DFT results

We ran r²SCAN on ordered Ge-for-Cu substitution (1 per 16 Cu sites) in Cu in #225 (charge-neutral Cu15Ge supercell (Im-3m) under uniaxial tensile stress along [110]) and found that its strain energy (at 8.8% tensile strain) is 21.8 meV/atom and its strain energy (at 10% tensile strain) is 25.5 meV/atom.
When tetragonal TaAl3 in #139 (D0₂₂, ideal shear in the (110)[1-10] system, relaxed (other stresses zero)) is calculated with r²SCAN, the strain energy (at 1.4% shear strain) is 0.8 meV/atom, the strain energy (at 3.5% shear strain) is 5.0 meV/atom, the strain energy (at 7% shear strain) is 20.0 meV/atom, the strain energy (at 10.5% shear strain) is 44.4 meV/atom and the strain energy (at 14% shear strain) is 76.7 meV/atom.